Simulation summary

formula, symmetry, system, functional, strain normal to the (001) plane [%]
Co2Ag, I4/mmm, -1.2% biaxial strain in the (001) plane, PBEsol, 1.693
BaTiGe, "P4/nmm, tetragonal", +1.6% biaxial strain parallel to (001), r2SCAN, -0.983
InAl7N8, "P4/mmm, tetragonal", +2% biaxial strain parallel to (001), PBEsol, -1.493
IrRhAl2, P4/mmm, +2% biaxial strain in the (001) plane, r2SCAN, -1.487
Ti2GaAl, P4/mmm, +1.5% biaxial strain in the (001) plane, PBE, -1.519
CuAu-ordered InGaSb2, -, -1% biaxial strain parallel to (001), LDA, 1.034
AgPb4O4Cl, "P4/n, tetragonal", -1.5% biaxial strain parallel to (001), rev-vdW-DF2, 0.796
RuPdGe, "P4/nmm, tetragonal", +1.5% biaxial strain parallel to (001), PBE, -1.972
In2SbAs, "P-4m2, tetragonal", +3% biaxial strain parallel to (001), PBE, -3.265
Hf2SiN4, I-42d, +2.4% biaxial strain in the (001) plane, PBE, -1.575
Gd2CuO4, "I4/mmm, tetragonal", +1.5% biaxial strain parallel to (001), PBE, -0.712
CuSnO2, "P4mm, tetragonal", +1% biaxial strain parallel to (001), rev-vdW-DF2, -2.501
BaSr2Nb3O9, "P4/mmm, tetragonal", -1.5% biaxial strain parallel to (001), PBEsol, 0.973
LaB2C2, P4/mbm, -1% biaxial strain in the (001) plane, PBE, 0.457
SiO2, I4/mmm, +1.5% biaxial strain in the (001) plane, r2SCAN, -1.342
MoAg, "P4/mmm, tetragonal", +2.4% biaxial strain parallel to (001), PBEsol, -2.607
Pb2ZrTiO6, "P4mm, tetragonal", -1% biaxial strain parallel to (001), PBE, 3.058
LiAg3, "I4/mmm, tetragonal", +0.5% biaxial strain parallel to (001), PBEsol, -0.647
CuGaAl, "Fmmm, orthorhombic", +3% biaxial strain parallel to (001), PBEsol, -2.614
γ-Nb4N3, I4/mmm, +3% biaxial strain in the (001) plane, PBEsol, -1.254
Zr2SnSiO8, "I-4m2, tetragonal", +1% biaxial strain parallel to (001), PBE, -0.650
InGa5Al2N8, "I-4m2, tetragonal", +0.5% biaxial strain parallel to (001), PBEsol, -0.562
VTiTaC3, "I4mm, tetragonal", +0.8% biaxial strain parallel to (001), PBEsol, -0.305
TiNbO4, "I-4m2, tetragonal", +1.2% biaxial strain parallel to (001), PBEsol, -2.034
tetragonal ZrO2, -, -1% biaxial strain parallel to (001), PBEsol, 0.453
Ca2H2ClBr, "P4mm, tetragonal", -2% biaxial strain parallel to (001), PBE+D3(BJ), 3.840
Ba2TiSnO6, "P4/mmm, tetragonal", +0.8% biaxial strain parallel to (001), r2SCAN, -0.535
Fe2Co3Ni3, P-4m2, -1% biaxial strain in the (001) plane, LDA, 1.202
ZrTiN2, "P4/mmm, tetragonal", -1.2% biaxial strain parallel to (001), PBE, 0.617
Ta2Si3C5, "I-4m2, tetragonal", +0.8% biaxial strain parallel to (001), PBEsol, -0.775
Sr3Ru2O5Br2, I4/mmm, -3% biaxial strain in the (001) plane, PBEsol, 7.263
Ga2AlP3, "I-4m2, tetragonal", -1.6% biaxial strain parallel to (001), PBE, 1.410